Simulation summary

Q: What does r2SCAN+rVV10 give for I7 Sc1 Te1 (space group P-1, No. 2)?
A: The theoretical bandgap is 1.77 eV.

Q: What does DFT-r2SCAN give for Ag1 Pt3 Ti2 (space group Pmmm, No. 47)?
A: The volume per atom is 15.7 Å^3/atom.

Task: estimate the r2SCAN+U result for Cu3 Li1 Mn5 O12 (space group I212121, No. 24).
Answer: B0 154 GPa

Task: estimate the DFT-HSE06 result for Cd6TeSe5 (space group P3m1).
Answer: theoretical minimum vertical gap between the valence and conduction bands 0.85 eV and theoretical band gap with SOC 0.55 eV

Q: What does DFT-r2SCAN give for As4 Nb2 Sr3 (space group P21/m, No. 11) (remark: the magnetic order is undecided)?
A: The maximum local moment m_max is 0.18 Bohr magnetons, the μ_0M_s is 0.02 T, the abs(P(EF)) is 1 % and the energy of the lowest non-ferromagnetic order relative to the ferromagnetic state is 0.0 meV per magnetic atom.

Task: estimate the derived from the RPA on the spins' coupling (on r2SCAN+U's orbitals) result for Al1 Cr1 O4 Zn1 (space group Imma, No. 74).
Answer: RPA energy of the ferromagnetic state relative to the most stable antiparallel order 16 meV per magnetic atom

Task: estimate the r2SCAN+U result for O2 Ti3 (space group I4/mmm, No. 139).
Answer: magnetic moment 0.00 μB per atom

Q: What does r2SCAN+U+rVV10 give for Cu3 Mn1 O12 Tc4 (space group Im-3, No. 204)?
A: The theoretical minimum vertical gap between the valence and conduction bands is 0.85 eV.